Relaxed structures from a DFT study of the reaction S-H* + Ti(NMe2)4 → S-Ti(NMe2)3* + HNMe2 (first ligand exchange) on Ge(100)-(2×1), with one SH and one H on each dimer, and every SH on the same side of the row

They can include metastable forms and reference structures, such as a clean host or a free molecule. Learned potentials proposed many of the starting structures, and made any amorphous part.

A slab (C6Ge56H41N3S4Ti), relaxed in r2SCAN+rVV10 with the first 32 atoms held:
111
Lattice="11.3135 0 0 0 11.3135 0 0 0 32.5" pbc="T T F"
H 3.677 0.849 6.008
H 9.332 0.846 6.002
H 4.809 1.98 6.006
H 10.468 1.982 6.001
H 0.847 3.673 6.001
H 6.505 3.678 6.008
H 1.982 4.81 6.002
H 7.637 4.81 6.006
H 3.674 6.502 6
H 9.333 6.506 6.008
H 4.812 7.638 6.001
H 10.465 7.64 6.005
H 0.85 9.334 6.009
H 6.503 9.33 6.001
H 1.98 10.467 6.006
H 7.641 10.466 6
Ge 2.828 0 6.938
Ge 8.485 0 6.938
Ge 0 2.828 6.938
Ge 5.657 2.828 6.938
Ge 2.828 5.657 6.938
Ge 8.485 5.657 6.938
Ge 0 8.485 6.938
Ge 5.657 8.485 6.938
Ge 1.414 1.414 8.353
Ge 7.071 1.414 8.353
Ge 4.243 4.243 8.353
Ge 9.899 4.243 8.353
Ge 1.414 7.071 8.353
Ge 7.071 7.071 8.353
Ge 4.243 9.899 8.353
Ge 9.899 9.899 8.353
Ge 11.287 0.025 9.76
Ge 2.809 2.85 9.761
Ge 8.507 2.807 9.756
Ge 0.024 5.634 9.758
Ge 5.635 5.677 9.763
Ge 2.849 8.465 9.756
Ge 8.463 8.507 9.76
Ge 5.677 11.293 9.758
Ge 4.245 1.415 11.091
Ge 7.073 4.236 11.088
Ge 9.901 7.069 11.083
Ge 1.414 9.904 11.081
Ge 9.895 1.421 11.256
Ge 1.418 4.244 11.255
Ge 4.237 7.073 11.252
Ge 7.066 9.899 11.252
Ge 8.493 5.648 12.447
Ge 0.012 8.477 12.442
Ge 5.67 2.817 12.461
Ge 2.83 11.309 12.45
Ge 8.473 0.007 12.709
Ge 11.312 2.838 12.714
Ge 2.828 5.661 12.717
Ge 5.648 8.487 12.71
Ge 1.495 1.344 13.994
Ge 6.988 1.479 14.037
Ge 4.344 4.178 13.995
Ge 9.828 4.332 14.018
Ge 7.134 6.974 13.981
Ge 1.334 7.154 14.016
Ge 9.978 9.825 13.968
Ge 4.157 9.977 14.01
Ge 8.984 7.979 15.227
Ge 0.524 10.787 15.242
Ge 5.106 0.518 15.283
Ge 3.351 2.329 15.257
Ge 7.983 3.34 15.275
Ge 6.21 5.115 15.305
Ge 10.788 6.199 15.285
Ge 2.302 9.011 15.279
H 5.442 0.092 16.719
H 8.376 2.992 16.718
H 11.207 5.822 16.713
H 2.66 8.653 16.73
S 8.243 8.845 17.175
S 11.246 0.205 17.286
S 2.641 3.021 17.277
H 3.538 4.037 17.336
S 5.52 5.752 17.313
H 7.45 7.79 17.48
H 10.594 10.388 17.623
H 6.625 1.603 17.851
H 9.055 5.083 18.009
H 9.609 6.718 18.399
H 5.327 2.64 18.463
H 8.939 1.922 18.697
C 6.263 2.141 18.737
C 9.307 5.759 18.836
N 7.255 3.089 19.203
Ti 6.689 4.883 19.232
H 10.178 5.327 19.351
H 6.03 1.391 19.506
C 8.506 2.457 19.554
N 8.18 5.92 19.733
H 9.226 3.196 19.901
H 5.399 7.096 20.034
H 8.356 1.721 20.356
H 3.786 6.46 20.369
H 8.695 7.839 20.428
N 5.354 5.053 20.542
C 4.84 6.403 20.673
C 8.443 6.84 20.812
H 3.577 4.055 21.075
H 5.064 3.094 21.204
C 4.642 4.089 21.345
H 9.291 6.499 21.422
H 7.572 6.924 21.461
H 4.921 6.762 21.707
H 4.705 4.342 22.412

A slab (C6Ge56H41N3S4Ti), relaxed in r2SCAN+rVV10 with the first 32 atoms held:
111
Lattice="11.3135 0 0 0 11.3135 0 0 0 32.5" pbc="T T F"
H 3.677 0.849 6.008
H 9.332 0.846 6.002
H 4.809 1.98 6.006
H 10.468 1.982 6.001
H 0.847 3.673 6.001
H 6.505 3.678 6.008
H 1.982 4.81 6.002
H 7.637 4.81 6.006
H 3.674 6.501 6
H 9.333 6.506 6.008
H 4.812 7.637 6.001
H 10.465 7.64 6.005
H 0.85 9.334 6.009
H 6.503 9.33 6.001
H 1.98 10.467 6.006
H 7.641 10.466 6
Ge 2.828 0 6.938
Ge 8.485 0 6.938
Ge 0 2.828 6.938
Ge 5.657 2.828 6.938
Ge 2.828 5.657 6.938
Ge 8.485 5.657 6.938
Ge 0 8.485 6.938
Ge 5.657 8.485 6.938
Ge 1.414 1.414 8.353
Ge 7.071 1.414 8.353
Ge 4.243 4.243 8.353
Ge 9.899 4.243 8.353
Ge 1.414 7.071 8.353
Ge 7.071 7.071 8.353
Ge 4.243 9.899 8.353
Ge 9.899 9.899 8.353
Ge 11.294 0.019 9.756
Ge 8.502 2.809 9.759
Ge 2.808 2.856 9.759
Ge 0.024 5.636 9.762
Ge 5.631 5.675 9.758
Ge 2.852 8.458 9.757
Ge 8.467 8.505 9.756
Ge 5.673 11.301 9.763
Ge 4.248 1.438 11.098
Ge 7.059 4.239 11.091
Ge 9.897 7.068 11.09
Ge 1.419 9.894 11.081
Ge 9.907 1.419 11.242
Ge 7.068 9.894 11.24
Ge 1.426 4.249 11.258
Ge 4.234 7.057 11.255
Ge 2.836 0.002 12.433
Ge 8.475 5.648 12.447
Ge 5.655 2.845 12.497
Ge 0.018 8.469 12.45
Ge 8.481 0.006 12.68
Ge 0.007 2.837 12.702
Ge 2.83 5.654 12.749
Ge 5.652 8.472 12.692
Ge 1.5 1.341 13.986
Ge 7.015 1.48 14.006
Ge 9.819 4.315 13.99
Ge 7.12 6.975 13.998
Ge 1.331 7.146 14.048
Ge 9.974 9.832 13.953
Ge 4.173 9.972 13.97
Ge 4.324 4.18 14.095
Ge 5.17 0.478 15.247
Ge 8.994 7.978 15.199
Ge 2.303 9.054 15.236
Ge 0.514 10.797 15.225
Ge 3.391 2.232 15.269
Ge 7.993 3.325 15.265
Ge 10.74 6.186 15.26
Ge 6.238 5.116 15.367
H 5.509 0.107 16.7
H 8.382 2.955 16.703
H 10.997 5.81 16.725
H 2.697 8.801 16.693
H 2.077 5.267 16.953
H 3.264 6.577 17
S 8.418 8.715 17.236
S 11.28 0.139 17.302
S 2.775 2.55 17.408
C 2.425 6.121 17.549
H 7.746 7.575 17.539
H 3.714 3.49 17.649
S 6.256 5.499 17.561
H 1.619 6.867 17.593
H 10.608 10.32 17.59
H 3.468 9.923 18.688
H 5.981 9.59 18.793
N 2.851 5.708 18.867
Ti 4.603 6.318 19.097
H 1.361 4.255 19.171
H 2.433 8.572 19.19
N 4.487 8.187 19.325
C 3.366 9.094 19.402
H 6.576 8.126 19.587
C 5.754 8.85 19.57
C 1.81 5.122 19.672
H 5.004 3.758 19.849
H 1.007 5.849 19.858
H 3.291 9.537 20.405
H 5.748 9.365 20.541
H 2.217 4.804 20.632
C 5.314 4.204 20.799
N 5.181 5.649 20.761
H 6.354 3.902 20.976
H 4.69 3.771 21.593
H 5.395 7.359 21.942
C 5.534 6.28 22.008
H 6.581 6.079 22.275
H 4.91 5.904 22.83
